DFT results

Formula & Symmetry & System & Method & Remark & Result \\
\hline
BiSbSeTe2 & - & tin incorporated on the bismuth sublattice in a sheet, 1 in 4 & DFT-r2SCAN & doubtful: the moment doesn't fit the electron count, so bands are partly filled on this k-mesh & total spin magnetic moment of the cell 0.778 Bohr magnetons; largest single-site spin moment (m_max) 0.115 Bohr magnetons \\
InSi2VO8 & I-4m2 & neutral vanadium antisite on the silicon site (site 1 of 2), 36-atom cell & DFT-PBE & - & total spin magnetic moment of the cell 1 Bohr magnetons; largest single-site spin moment (m_max) 0.440 Bohr magnetons \\
calcite-type FeBO3 & R-3c & nickel incorporated on the iron sublattice, 1 in 8 & DFT (LDA) & - & total spin magnetic moment of the cell 4 Bohr magnetons; largest single-site spin moment (m_max) 4.030 Bohr magnetons \\
GeSi3 & P-4m2 & cobalt incorporated on the silicon sublattice (next to 4 Si), 1 in 24 & DFT-r2SCAN & doubtful & total spin magnetic moment of the cell 1 Bohr magnetons; largest single-site spin moment (m_max) 0.900 Bohr magnetons \\
Mo4S3Se3Te2 & P3m1 & antimony incorporated on the molybdenum sublattice (site 2 of 4), 8.33% Sb & DFT (LDA) & doubtful & total spin magnetic moment of the cell 0.058 Bohr magnetons; largest single-site spin moment (m_max) 0.015 Bohr magnetons \\
Ba2LaRuO6 & R-3 & iridium incorporated on the ruthenium sublattice, 14.3% Ir & DFT-PBEsol & doubtful: the moment doesn't fit the electron count, so bands are partly filled on this k-mesh & total spin magnetic moment of the cell 15.6 Bohr magnetons; largest single-site spin moment (m_max) 1.454 Bohr magnetons \\
SnSi5Ge6 & Pm & neutral Ge vacancy (site 5 of 6), 24-atom cell & SCAN & doubtful: the moment doesn't fit the electron count, so bands are partly filled on this k-mesh & total spin magnetic moment of the cell 0.505 Bohr magnetons; largest single-site spin moment (m_max) 0.042 Bohr magnetons \\
TaNbO5 & P2/m & nitrogen incorporated on the oxygen sublattice (next to 2 Nb), 1 in 20 & DFT-PBE & - & total spin magnetic moment of the cell 0.999 Bohr magnetons \\
Sc3YAl2N6 & Cm & carbon incorporated on the nitrogen sublattice (site 6 of 6), 8.33% C & DFT-r2SCAN & - & total spin magnetic moment of the cell 1 Bohr magnetons; largest single-site spin moment (m_max) 0.348 Bohr magnetons \\
HfZrTi2O8 & Pm & nitrogen incorporated on the oxygen sublattice (site 7 of 8), 1 in 16 & RPBE & - & total spin magnetic moment of the cell 1.001 Bohr magnetons; largest single-site spin moment (m_max) 0.529 Bohr magnetons \\
CdZnO2 & Cm & neutral Zn vacancy, under +3% of biaxial strain in the (10-10) plane (on the ordered crystal's own axes), 36-atom cell & DFT-r2SCAN & - & total spin magnetic moment of the cell 1.926 Bohr magnetons; largest single-site spin moment (m_max) 0.291 Bohr magnetons \\
MgZnSe2 & P6_3mc & antimony incorporated on the magnesium sublattice, 25% Sb & TASK & doubtful & total spin magnetic moment of the cell 0.469 Bohr magnetons; largest single-site spin moment (m_max) 0.101 Bohr magnetons \\
CdI2-type MgI2 & - & neutral magnesium antisite on the iodine site, 27-atom cell & DFT (LDA) & doubtful & total spin magnetic moment of the cell 0.000 Bohr magnetons; largest single-site spin moment (m_max) 0.000 Bohr magnetons \\
K4SrSe2F2 & P4/mmm & antimony incorporated on the selenium sublattice (4-fold site), 12.5% Sb & PBE+D3(BJ) & - & total spin magnetic moment of the cell 1.001 Bohr magnetons \\
G-phase Zr6Co7Al16 & - & neutral zirconium antisite on the cobalt site (site 1 of 2), 29-atom cell & DFT-PBEsol & doubtful & total spin magnetic moment of the cell 0.874 Bohr magnetons \\
CuV2O6 & P-1 & neutral oxygen vacancy (site 3 of 3), 36-atom cell & PBEsol+U & - & total spin magnetic moment of the cell 2 Bohr magnetons; largest single-site spin moment (m_max) 0.516 Bohr magnetons \\